HSE06 predicts that MgHg4STeSe3 in Pm (remark: doubtful) has a computed band gap of 0.25 eV.